HSE06 (partly with r²SCAN force constants) + T-matrix and Boltzmann transport gives a vacancy on O's site in ZnO (charge state 0, defect concentration 1×10²⁰ cm⁻³, orientational average) (remark: the same calculation in r2SCAN missed its lab check; a lower structure may have been missed; this charge state may not be the stable one) a 300 K lattice thermal conductivity with phonon MFPs boundary-limited to 20 nm of 9.02 W/mK, a 300 K lattice thermal conductivity with phonon MFPs boundary-limited to 100 nm of 15.8 W/mK and a 300 K lattice thermal conductivity with phonon MFPs boundary-limited to 1000 nm of 25.7 W/mK.
HSE06 (partly with r²SCAN force constants) + T-matrix and Boltzmann transport gives the aluminum interstitial (Al_i) in GaN (N_defect = 1e20 cm^-3, charge state +3, free-carrier scattering omitted) (remark: the same calculation in r2SCAN missed its lab check on dopants that give free carriers; the defect's scattering is probably a little low) a phonon thermal conductivity normal to the c-axis at 300 K of 79.4 W/mK and a c-axis lattice thermal conductivity κ_L at 300 K of 75.7 W/mK.